First-principles data

Sr2ZnN2 (space group I4/mmm), (100) biaxial strain, ε∥ = +2%, ε⊥ = 0; LDA (remark: doubtful); orientationally averaged effective hole mass (harmonic average) 0.693 m_e
hafnium orthosilicate (space group I41md); SCAN; orientationally averaged effective hole mass (harmonic average) 1.812 m_e